r2SCAN+rVV10 gives GaGeTeSe glass (atomic ratio Ga:Ge:Te:Se = 11:31:10:48) (remark: a learned potential made the glass; this method failed its lab check; its conductivities tend to be low) a Allen-Feldman thermal conductivity at 300 K of 0.178 W/(m K) and a thermal diffusivity at 300 K of 0.128 mm²/s.

r2SCAN+rVV10 gives amorphous Al67La33 oxynitride with 38% N (remark: a learned potential made the glass) an electronic dielectric constant of 4.11 and a static dielectric constant of 16.5.

r2SCAN+rVV10 predicts that In–Sn–Al–O glass (25.2 at.% In, 8.8 at.% Sn, 4.2 at.% Al and 61.8 at.% O) (remark: a learned potential made the glass; this method failed its lab check; its conductivities tend to be low) has a Allen-Feldman thermal conductivity (100 K) of 0.424 W/(m K), a Allen-Feldman thermal conductivity (150 K) of 0.561 W/(m K), a Allen-Feldman thermal conductivity (200 K) of 0.658 W/(m K), a Allen-Feldman thermal conductivity (250 K) of 0.725 W/(m K), a Allen-Feldman thermal conductivity (400 K) of 0.828 W/(m K) and a Allen-Feldman thermal conductivity (500 K) of 0.859 W/(m K).

r2SCAN with HSE06's shift predicts that GeTeSe glass (atomic ratio Ge:Te:Se = 5:81:14) (remark: a learned potential made the glass) has a refractive index at 1550 nm of 4.759.